Q: What does HSE06 (partly with r2SCAN force constants) + T-matrix and Boltzmann transport give for Fe replacing Si in 3C-carborundum (charge state -1, 5 unpaired electrons, free-carrier scattering neglected) (remark: the same calculation in r2SCAN missed its lab check on dopants that give free carriers; the defect's scattering is probably a little low; leaves out scattering by the defect's spin or reorientation; may not be converged in the phonon mesh)?
A: The defect concentration at which κ_latt(300 K) is 10% below its defect-free value is 4.6e+18 per cm³ and the defect concentration at which κ_latt(300 K) is 50% below its defect-free value is 1e+20 per cm³.